r2SCAN on HSE06 geometries gives Cr incorporated on the Ga sublattice (Cr_Ga) in monoclinic Ga2O3 (charge 0, spin 3/2, on the Ga site with 6 O at a mean 2.00 Å, about Cs symmetry, nucleus: Ga with 4 O at 1.83 to 1.86 Å, 3.3 Å from the atom with the most spin) (remark: the isotropic part lacks core polarization; in a test radical the isotropic part was over 25% off the all-electron value) a gallium-69 contact hyperfine constant of 11.7 MHz and a ⁶⁹Ga anisotropic hyperfine parameter b (A∥ = a + 2b) of 0.78 MHz.

DD-PBE0 on HSE06 geometries gives the O-Ga pair (O_i–Ga_Zn) in monoclinic InGaZnO4 [#10] (Ga and Zn ordered in rows, charge 0, spin 1/2, about C1 symmetry, nucleus: Ga with 5 O at 1.81 to 2.18 Å, 1.81 Å from the atom with the most spin) (remark: this charge is never the stable one; the isotropic part lacks core polarization) a gallium-69 contact hyperfine constant of -70.5 MHz and a ⁶⁹Ga anisotropic hyperfine parameter b (A∥ = a + 2b) of -1.06 MHz.

r2SCAN on HSE06 geometries predicts that Fe at an interstitial site (Fe_i) in GaN (charge +1, spin 3/2, about C3v symmetry, nucleus: Ga with 4 N at 1.86 to 2.09 Å and 1 Fe at 2.29 Å, 2.29 Å from the atom with the most spin, mean of 3 alike) (remark: the isotropic part lacks core polarization; in a test radical the isotropic part was over 25% off the all-electron value) has a gallium-69 contact hyperfine constant of -40.1 MHz and a ⁶⁹Ga anisotropic hyperfine parameter b (A∥ = a + 2b) of 0.62 MHz.

r2SCAN on HSE06 geometries predicts that the H-vacancy pair (H_i–V_As) in GaAs (charge -1, spin 1/2, about C1 symmetry, nucleus: Ga with 1 H at 1.58 Å and 3 As at 2.44 to 2.47 Å, 3.92 Å from the atom with the most spin) (remark: this charge is never the stable one; the isotropic part lacks core polarization; in a test radical the isotropic part was over 25% off the all-electron value) has a gallium-69 contact hyperfine constant of 127 MHz and a ⁶⁹Ga anisotropic hyperfine parameter b (A∥ = a + 2b) of 8.18 MHz.